crystal	system	method	remark	relaxation volume in charge state +2 with the Fermi level at the valence band maximum [Å³]	Ω_rel for q = +2 with EF at the conduction-band minimum [Å³]	dΔE_f/dε for (001) in-plane biaxial strain (positive in tension), q = +2, εF = 0 at the VBM [meV/%]	dE_f/dε for uniaxial stress ∥ [100] (ε > 0 in tension, q = +2, EF = E_VBM, min. over orientations) [meV/%]	maximum strain derivative of the defect formation energy over orientations, uniaxial tension along [100], charge state +2, Fermi level at the VBM [meV/%]
4H-carborundum	complex of a F-for-C substitution and a F interstitial (F_C–Fᵢ), most favourable atomic arrangement for each defect charge	DFT-r2SCAN	not checked against measurements	10.5	11.2	-354	-185	-54